Simulation summary

| Compound | Symmetry | System | Theory | Remark | Calculated band gap Eg [eV] |
|---|---|---|---|---|---|
| Sr3Ga2As4 | C2/c | - | r2SCAN meta-GGA | - | 1.1 |
| Sr2Zr3O8 | C2/m | - | LC-ωPBE | - | 11.3 |
| BeZnTe2(010) | Pna2_1 | 4.1 Å thick film | HSE06 hybrid DFT | - | 3.5 |
| La4P4SeS3 | Pmn21 | - | DFT (PBEsol) | - | 0.3 |
| Ba2TaS2Se2(100) | I4/mmm | 11.9 Å thick film | HSE06 hybrid DFT | - | 0.0 |
| Cs2Tl3Cl5(010) | C2/m | 6.8 Å thick film | r2SCAN meta-GGA | - | 3.4 |
| Sr2InGaO5 | Ima2 | - | HSE06 hybrid DFT | - | 3.1 |
| Mg2Zn3Al2(010) | C2/m | 10.2 Å thick film | optB88-vdW | - | 0.0 |
| ThAsS(100) | P4/nmm | 7.9 Å thick film | HSE06 hybrid DFT | - | 0.8 |
| CaBe2N2(100) | I4/mcm | 5.5 Å thick film | r2SCAN meta-GGA | - | 2.2 |
| WMoS3Se | C2/m | free-standing 2D crystal, 1L | DFT-LDA | - | 1.6 |
| Hf2NbGe2 | P4/mbm | - | PBEsol+DMFT | - | 0.0 |
| Y2CoAl4Ge2(101) | I4/mmm | 8.0 Å thick film | N12 | - | 0.0 |
| IrAuSn4 | - | (101) film, about 11 Å thick ({111} on the underlying cubic axes), with In for the outermost Sn | HSE06 hybrid DFT | - | 0.0 |
| ZrSn4S10 | C2/m | sheet, 2 layers | HISS | - | 2.2 |
| Rb2SnBr2Cl4 | I4/mmm | - | r2SCAN+D3(BJ)-ATM | - | 2.4 |
| Pb5SnSe6 | Amm2 | - | HSE06 hybrid DFT | - | 1.2 |
| Fe3Ni(0001) | R-3m | 5.7 Å thick film | HSE06 hybrid DFT | - | 0.0 |
| Zr2TiS4Se2 | Cm | - | rev-vdW-DF2 | doubtful: the gap is so narrow that the bands may be crossed or inverted | 0.1 |
| Rh3Ga | Pm-3m | (111) surface, 6.6 Å film | DFT-LDA | - | 0.0 |
| V2In(100) | I4/mmm | 6.3 Å thick film | r2SCAN meta-GGA | - | 0.0 |
| TaAl6 | - | (101)-oriented film, ~8 Å thick ({771} of the parent cubic lattice), outermost Al replaced by Cu | DFT (PBEsol) | - | 0.0 |
| Cu8Al | - | (100)-oriented film, ~8 Å thick ({110} of the parent cubic lattice), outermost Cu replaced by Co | PBEsol+DMFT | - | 0.0 |
| UCuAs2(100) | P4/nmm | 3.9 Å thick film | HSE06 hybrid DFT | - | 0.0 |